{"formula": "La4NiFe3O12", "sg": "P-1", "xc": "r2SCAN+U", "average Bader charge of La [e]": 2.16, "average Bader charge of Ni [e]": 1.38, "average Bader charge of Fe [e]": 1.90, "average Bader charge of O [e]": -1.31}
{"formula": "AgPdO₅As", "sg": "C2/c", "xc": "DFT-r2SCAN", "average Bader charge of Ag [e]": 0.86, "average Bader charge of Pd [e]": 1.53, "average Bader charge of As [e]": 2.75, "average Bader charge of O [e]": -1.03}
{"formula": "Pt12InSn3", "sg": "P4/mmm", "xc": "DFT-r2SCAN", "average Bader charge of Pt [e]": -0.41, "average Bader charge of In [e]": 1.13, "average Bader charge of Sn [e]": 1.25}
{"formula": "GaMgSrBa", "sg": "F4̄3m", "xc": "DFT-r2SCAN", "average Bader charge of Ba [e]": 0.96, "average Bader charge of Sr [e]": 1.22, "average Bader charge of Mg [e]": -0.57, "average Bader charge of Ga [e]": -1.61}
{"formula": "Zr₈Hf", "sg": "I4/mmm", "xc": "DFT-r2SCAN", "average Bader charge of Hf [e]": -0.66, "average Bader charge of Zr [e]": 0.08}
{"formula": "InPd₃Sb₈", "sg": "R3̄", "xc": "r2SCAN+rVV10", "average Bader charge of Pd [e]": -0.53, "average Bader charge of In [e]": 0.37, "average Bader charge of Sb [e]": 0.15}
{"formula": "Rb₂AsF₅", "sg": "Cmcm", "xc": "DFT-r2SCAN", "average Bader charge of Rb [e]": 0.92, "average Bader charge of As [e]": 2.02, "average Bader charge of F [e]": -0.77}
{"formula": "C16H13Cl2FN2OS", "sg": "P-1", "xc": "r2SCAN+rVV10", "average Bader charge of F [e]": -0.69}
{"formula": "Al₁₀Ge₂O₁₉", "sg": "Cmc2₁", "xc": "DFT-r2SCAN", "average Bader charge of Al [e]": 2.58, "average Bader charge of Ge [e]": 2.50, "average Bader charge of O [e]": -1.62}
{"formula": "InZnZr₄", "sg": "C2/m", "xc": "DFT-r2SCAN", "average Bader charge of Zr [e]": 0.57, "average Bader charge of Zn [e]": -1.07, "average Bader charge of In [e]": -1.19}
{"formula": "stannite SnCdAg₂S₄", "xc": "r2SCAN+rVV10", "average Bader charge of Ag [e]": 0.43, "average Bader charge of Cd [e]": 0.94, "average Bader charge of Sn [e]": 1.59, "average Bader charge of S [e]": -0.85}
{"formula": "In₂PdSr", "sg": "Cmcm", "xc": "DFT-r2SCAN", "average Bader charge of Sr [e]": 1.35, "average Bader charge of Pd [e]": -1.08, "average Bader charge of In [e]": -0.14}
{"formula": "Ca3NiZn2", "sg": "Pnma", "xc": "DFT-r2SCAN", "average Bader charge of Ca [e]": 1.29, "average Bader charge of Ni [e]": -1.24, "average Bader charge of Zn [e]": -1.31}
{"formula": "Ca3CuSi3", "sg": "C2/m", "xc": "DFT-r2SCAN", "average Bader charge of Ca [e]": 1.35, "average Bader charge of Cu [e]": -0.44, "average Bader charge of Si [e]": -1.20}
{"formula": "Mn₄ZnO₈", "sg": "R3̄m", "xc": "r2SCAN+U", "average Bader charge of Zn [e]": 1.41, "average Bader charge of Mn [e]": 1.87, "average Bader charge of O [e]": -1.11}
{"formula": "SrAuAs", "sg": "P63/mmc", "xc": "DFT-r2SCAN", "average Bader charge of Sr [e]": 1.48, "average Bader charge of Au [e]": -0.71, "average Bader charge of As [e]": -0.77}
{"formula": "D03 SnCu₃", "xc": "DFT-r2SCAN", "average Bader charge of Cu [e]": -0.06, "average Bader charge of Sn [e]": 0.19}
{"formula": "RbN₂H₆Se", "sg": "C2/c", "xc": "r2SCAN+rVV10", "average Bader charge of Rb [e]": 0.82, "average Bader charge of N [e]": -1.17, "average Bader charge of H [e]": 0.38, "average Bader charge of Se [e]": -0.75}
{"formula": "Ga₂V₅Ge", "sg": "I4/mcm", "xc": "DFT-r2SCAN", "average Bader charge of V [e]": 0.67, "average Bader charge of Ga [e]": -0.96, "average Bader charge of Ge [e]": -1.41}
{"formula": "UMgRb₂Te₄", "sg": "P2/m", "xc": "r2SCAN+rVV10", "average Bader charge of Rb [e]": 0.77, "average Bader charge of Mg [e]": 1.65, "average Bader charge of U [e]": 1.79, "average Bader charge of Te [e]": -1.25}
{"formula": "SnTl₂O₃", "sg": "Pnma", "xc": "DFT-r2SCAN", "average Bader charge of Tl [e]": 0.67, "average Bader charge of Sn [e]": 2.49, "average Bader charge of O [e]": -1.28}
{"formula": "ordered CaTe₀.₅S₀.₅", "sg": "P6₃/mmc", "xc": "r2SCAN+rVV10", "average Bader charge of Ca [e]": 1.49, "average Bader charge of Te [e]": -1.43, "average Bader charge of S [e]": -1.55}
{"formula": "Y₆As₂P₃Te", "sg": "C2/m", "xc": "DFT-r2SCAN", "average Bader charge of Y [e]": 1.82, "average Bader charge of As [e]": -1.86, "average Bader charge of P [e]": -1.94, "average Bader charge of Te [e]": -1.39}
{"formula": "In₃RhMg", "sg": "Cmcm", "xc": "DFT-r2SCAN", "average Bader charge of Mg [e]": 1.50, "average Bader charge of Rh [e]": -1.35, "average Bader charge of In [e]": -0.05}
{"formula": "BiAuCu", "sg": "P3̄m1", "xc": "r2SCAN+rVV10", "average Bader charge of Cu [e]": 0.20, "average Bader charge of Au [e]": -0.59, "average Bader charge of Bi [e]": 0.40}
{"formula": "WBa₂F₈", "sg": "C2/m", "xc": "r2SCAN+U", "average Bader charge of Ba [e]": 1.75, "average Bader charge of W [e]": 2.76, "average Bader charge of F [e]": -0.78}
{"formula": "La6OsCl10", "sg": "P-1", "xc": "r2SCAN+rVV10", "average Bader charge of La [e]": 1.71, "average Bader charge of Os [e]": -2.46, "average Bader charge of Cl [e]": -0.78}
{"formula": "InPtTb", "sg": "P6̄2m", "xc": "DFT-r2SCAN", "average Bader charge of Tb [e]": 1.62, "average Bader charge of Pt [e]": -1.73, "average Bader charge of In [e]": 0.11}
{"formula": "K₅FrCl₆", "sg": "C2/m", "xc": "r2SCAN+rVV10", "average Bader charge of Fr [e]": 0.85, "average Bader charge of K [e]": 0.85, "average Bader charge of Cl [e]": -0.85}
{"formula": "InSeO₃Cl", "sg": "Pbca", "xc": "r2SCAN+rVV10", "average Bader charge of In [e]": 1.98, "average Bader charge of Se [e]": 2.14, "average Bader charge of Cl [e]": -0.61, "average Bader charge of O [e]": -1.17}
{"formula": "SbSe₂", "sg": "R3̄m", "xc": "r2SCAN+rVV10", "average Bader charge of Sb [e]": 1.09, "average Bader charge of Se [e]": -0.55}
{"formula": "Ga₉KCs₂", "sg": "I4̄m2", "xc": "DFT-r2SCAN", "average Bader charge of Cs [e]": 0.66, "average Bader charge of K [e]": 0.77, "average Bader charge of Ga [e]": -0.23}